When interstitial-type H defect near the boundary of non-crystalline La₂O₃ on non-crystalline SiO₂ (3.1 Å deep in the a-La₂O₃ layer measured from interface 1, with bonds to 1 La and 1 O when charged +1, and to 3 La when charged -1) is calculated with DFT-HSE06 (remark: one site in one model; a metastable level; the H stays a proton, with its electrons on the stack's own atoms; this method missed its lab check; includes rebonding), the charge transition level above the a-La₂O₃ VBM for 0 → -1, at the fixed geometry of the initial charge state is 4.89 eV, the lattice relaxation energy following the vertical 0 → -1 transition is 2.27 eV, the charge transition level above the a-La₂O₃ VBM for -1 → 0, at the fixed geometry of the initial charge state is 0.05 eV, the lattice relaxation energy following the vertical -1 → 0 transition is 2.57 eV and the offset ΔQ of the potential energy minima in the configuration coordinate diagram, 0/-1 is 23.9 amu^½ Å.